Simulation summary

| Compound | Symmetry | Case | experimental value | Method | Remark | Result |
|---|---|---|---|---|---|---|
| hafnon (hafnium orthosilicate) | - | (110) surface plane, 7.0 Å slab | bulk HfSiO4 (amorphous): band gap 6.0 eV | PBE0@PBE | - | computed bandgap energy 6.86 eV |
| tetragonal ordered Mg₀.₅Zn₀.₅O | I4₁/amd, No. 141 | (001) surface plane, 8.5 Å slab | - | rigid-ion Morse (force field) | - | E_surf 1.06 J m⁻² |
| monoclinic ordered ZnP₀.₅SbAs₀.₅ | Cc, No. 9 | - | - | SG4 | doubtful: it includes the strain energy of another functional's geometry | mixing energy relative to Zn₂PSb₃ and Zn₂PAs₃ in the Cmc21 structure -4.228 meV atom⁻¹ |
| trigonal Ti₆GeSi₂ | P31m, No. 157 | - | - | HSE06 | - | N(E) within ~0.4 eV of E_F 0.445 states/eV per atom |